DFT results

Calculations on Cu1 In3 O1 (P4/mbm) (fixed Sc3CuO cell) with r2SCAN yield an optical reflectivity at a wavelength of 589 nm of 63.91 %, a real refractive index (589 nm) of 2.384, an extinction coefficient at 589 nm of 3.869, a real refractive index (193 nm) of 0.890 and an extinction coefficient at 193 nm of 1.781.
Calculations on Ge1 In1 O3 (P-31m) with r2SCAN yield a cell length a of 5.327 angstrom, a c-axis lattice parameter of 5.962 angstrom, a density ρ of 5.336 g/cm^3 and a mean nearest-neighbour (NN) spacing of 1.866 angstrom.